First-principles data

1. wurtzite gallium nitride, defect pair of a Sc dopant on a Ga site and a Mn dopant on a Ga site, charge -1, spin 5/2, about Cs symmetry, nucleus: Sc with 4 N at 2.02 to 2.07 Å, part of the defect, 3.2 Å from the atom with the most spin: HSE06 (remark: transition-metal guests' couplings missed their lab check) a_iso(⁴⁵Sc) 0.18 MHz, ⁴⁵Sc dipolar hyperfine coupling constant T (A∥ = a_iso + 2T) 0.47 MHz
2. HfZrO4 (HZO) [Pc], defect pair of an Y dopant on a Zr site and a Sc dopant on a Hf site, polar orthorhombic phase, Hf and Zr in alternate (001) planes, charge -1, spin 1/2, about C1 symmetry, nucleus: Sc with 7 O at 2.11 to 2.33 Å, part of the defect, 2.12 Å from the atom with the most spin: HSE06 (remark: transition-metal guests' couplings missed their lab check; this charge is never the stable one) a_iso(⁴⁵Sc) -15.3 MHz, ⁴⁵Sc dipolar hyperfine coupling constant T (A∥ = a_iso + 2T) 0.24 MHz
3. MgO [Fm-3m], Al on Mg's site next to Sc on Mg's site, charge +1, spin 1/2, about C2v symmetry, nucleus: Sc with 6 O at 2.13 to 2.20 Å, part of the defect and with the most spin: r²SCAN on HSE06 geometries (remark: transition-metal guests' couplings missed their lab check; the orbital term is left out, and may be large) a_iso(⁴⁵Sc) 6.80 MHz, ⁴⁵Sc dipolar hyperfine coupling constant T (A∥ = a_iso + 2T) -29.4 MHz
4. polar orthorhombic hafnium oxide [Pca21], defect pair of a Ti dopant on a Hf site and a Sc dopant on a Hf site, charge 0, spin 1/2, about C1 symmetry, nucleus: Sc with 7 O at 2.05 to 2.38 Å, part of the defect, 2.38 Å from the atom with the most spin: HSE06 (remark: transition-metal guests' couplings missed their lab check; a lower, rearranged state exists; the electron may be partly the host's own) a_iso(⁴⁵Sc) -6.76 MHz, ⁴⁵Sc dipolar hyperfine coupling constant T (A∥ = a_iso + 2T) 0.78 MHz
5. monoclinic zirconia, defect pair of a Sc dopant on a Zr site and a Sc dopant on a Zr site, charge -1, spin 1/2, about C1 symmetry, nucleus: Sc with 7 O at 2.06 to 2.35 Å, part of the defect, 2.19 Å from the atom with the most spin: r²SCAN on HSE06 geometries (remark: transition-metal guests' couplings missed their lab check; this charge is never the stable one) a_iso(⁴⁵Sc) -15.5 MHz, ⁴⁵Sc dipolar hyperfine coupling constant T (A∥ = a_iso + 2T) -0.24 MHz
6. hafnon (hafnium silicate), Sc dopant on a Hf site, charge +1, spin 1, about C1 symmetry, nucleus: Sc with 8 O at 2.05 to 2.77 Å, part of the defect, 2.29 Å from the atom with the most spin: r²SCAN on HSE06 geometries (remark: transition-metal guests' couplings missed their lab check; a lower, rearranged state exists) a_iso(⁴⁵Sc) -7.37 MHz, ⁴⁵Sc dipolar hyperfine coupling constant T (A∥ = a_iso + 2T) -0.28 MHz
7. wurtzite AlN [P63mc], Sc on Al's site next to Si on Al's site, charge 0, spin 1/2, about C1 symmetry, nucleus: Sc with 4 N at 2.05 to 2.13 Å, part of the defect and with the most spin: r²SCAN on HSE06 geometries (remark: transition-metal guests' couplings missed their lab check; the orbital term is left out, and may be large) a_iso(⁴⁵Sc) 97.7 MHz, ⁴⁵Sc dipolar hyperfine coupling constant T (A∥ = a_iso + 2T) 34.7 MHz